DFT results

Al2CePd5 (I4/mmm) was studied in r2SCAN meta-GGA, where its g(EF) equals 0.53 per eV per atom.